We ran CCSD(T)//ωB97X-D3(BJ) on vapor-phase SiH₂ insertion into a bond of RuCl₂(CO)₃ producing Ru(SiH₂Cl)Cl(CO)₃ (remark: the same calculation in ωB97M-V missed its lab check on transition metals' reaction enthalpies) and found that its enthalpy change of the reaction at 298 K is -367.4 kJ mol⁻¹. When the band of the O-H stretch of OH bonded to two Al (mixed with the O-H stretch of weakly hydrogen-bonded OH bonded to two Al; one mode per cell) at the reacting site after the step O-H* + SiH2Cl2 → O-SiH2Cl* + HCl on hydroxylated α-Al₂O₃(0001) slab bearing 15.3 bridging OH per square nanometer of surface (simulation cell of 1.4 nm²) is calculated with DFT (PBEsol) (remark: not checked against measurements; the product may have lower forms; rough, from few k-points), the IR band intensity per simulation cell (sum over both field directions parallel to the surface) is 160 km/mol. When gaseous Sn(OtBu)2 is calculated with PBE0-D3(BJ), the total dipole moment is 1.91 D, the HOMO energy level is -6.96 eV, the computed HOMO–LUMO gap is 5.10 eV, the ZPVE is 657.3 kJ mol⁻¹, the standard molar entropy at 298 K is 514 J/(mol K) and the harmonic frequency of the strongest IR band is 991 cm^-1. We ran PBEsol (partly with r2SCAN force constants) + T-matrix and Boltzmann transport on Ga_{C} in 4H-SiC (P6₃mc) (4H, C(h) site, charge state +1, 2 unpaired electrons, free-carrier scattering neglected, defect concentration 1×10²⁰ cm⁻³) (remark: the same calculation in r2SCAN missed its lab check on dopants that give free carriers; the defect's scattering is probably a little low; leaves out scattering by the defect's spin or reorientation; from a small supercell, whose images affect the defect strongly; sensitive to a small gap between the defect's levels) and found that its average rate of phonon scattering by defects at 2 THz is 2.2 ns⁻¹, its average rate of phonon scattering by defects at 3 THz is 27 ns⁻¹, its average rate of phonon scattering by defects at 4 THz is 520 ns⁻¹, its average rate of phonon scattering by defects at 6 THz is 220 ns⁻¹, its average rate of phonon scattering by defects at 8 THz is 200 ns⁻¹ and its average rate of phonon scattering by defects at 12 THz is 150 ns⁻¹. We ran HSE06 on r2SCAN geometries on an O atom (neighbours Ga at 1.84 Å (which has 4 O), Zn at 1.95 Å (4 O), In at 2.12 Å (4 O); 3.2 Å from the defect) at an O vacancy (charge +1; the missing O was bonded to 1 In and 3 Zn; nearest metals Zn at 2.0 Å, In at 2.1 Å, Zn at 2.2 Å, Zn at 2.5 Å and Zn at 3.4 Å) in InGaZnO₄ with an amorphous structure (remark: a learned potential made the glass; it may ionize in a larger cell; this form is never the stable one in HSE06) and found that its atomic s spin population ρs in the PAW sphere is 0.006 electrons and its p-projected spin density integrated over the atomic PAW sphere is 0.052 electrons. When a pair of neutral S and Sn atoms in vacuum (sign convention: + for a positive Sn end, state: lowest found) is calculated with scalar-relativistic r2SCAN, the electric dipole moment at an internuclear distance of 0.6 Å is -1.05 D, the electric dipole moment at an internuclear distance of 0.7 Å is 3.04 D, the electric dipole moment at an internuclear distance of 0.8 Å is 3.03 D, the electric dipole moment at an internuclear distance of 0.9 Å is 2.03 D, the electric dipole moment at an internuclear distance of 1 Å is 1.16 D and the electric dipole moment at an internuclear distance of 1.1 Å is 0.49 D. When oxygen vacancy in 1:1:2 amorphous In-Ga-Zn oxide (In:Ga:Zn cation ratio) (sample-averaged) is calculated with r2SCAN + transition-state theory (remark: a learned potential made the glass; not checked against measurements), the log10 of the defect diffusivity in cm²/s, charge +2, 100 °C is -18.0, the log10 of the defect diffusivity in cm²/s, charge +2, 200 °C is -14.5, the log10 of the defect diffusivity in cm²/s, charge +2, 300 °C is -12.3 and the log10 of the defect diffusivity in cm²/s, charge +2, 400 °C is -10.8. When gaseous FeBr (name: iron monobromide) is calculated with ωB97X-D3(BJ) (remark: a ground state's spin is unsure), the iron–bromine distance is 2.329 Å. We ran RPBE on rescaled rev-vdW-DF2 geometries on substitutional Br on one Si site 1.5 Å below the Si-terminated CoSi₂(111) surface (remark: the same calculation in rev-vdW-DF2 missed its lab check on pure metals; the thin clean slab is slightly more stable with its upper planes slid; metastable, as the impurity lies over 1 eV lower away from the site) and found that its ΔE for host + HBr(g) → host with Br replacing one Si + ½ H₂(g) + Si(s) is 3.78 eV and its energy of segregation from the corresponding site 6.1 Å deep to this site (negative if favorable) is 0.07 eV. We ran r2SCAN+rVV10 on monoclinic (P21/c) Hf0.5Zr0.5O2 with Al on 6.25% of the cation sites and compensating vacancies on 1.56% of the O sites (clamped to the polar phase's (111) plane at +1% biaxial strain, in its own lowest orientation, one quasi-random Hf15Zr15Al2O63 cell) (remark: not checked against measurements; the monoclinic phase is strongly distorted; linear only in small fields) and found that its one third of the trace of the static dielectric tensor at fixed strain is 35.8, its clamped static ε⊥, with the long axis at approx. 55° and the twofold axis at approx. 55° to the film normal and the normal within its acute angle is 25.4, its lowest principal clamped static permittivity ε^S is 18.1, its intermediate principal static dielectric constant at constant strain is 27.3 and its largest principal low-frequency dielectric constant, clamped (fixed strain) is 62.1. We ran r2SCAN+rVV10 on orthorhombic Pca2_1 ZrO₂ doped with Si on 3.12% of the cation sites, with uncompensated vacancies on 1.56% of the O sites (fully relaxed, single Zr₃₁SiO₆₃ SQS) (remark: not checked against measurements) and found that its a lattice parameter is 5.270 Å, its b-axis lattice constant is 5.046 Å and its c lattice parameter is 5.053 Å. When the reaction N2H4* → NH2NH* + H* on Mo(110) precovered with 7.1 NH per nm² (1.12 nm² cell) is calculated with RPBE//rev-vdW-DF2 (remark: the layer has a lower arrangement that the search missed; the layer rearranges into a higher form than its reference, and a lower one may exist; the search may have missed a lower arrangement of the layer), the Ea from the adsorbed reactant is 0.75 eV and the transition-state destabilization relative to the clean surface, both energies referenced to the gas (positive = less stable) is 0.81 eV.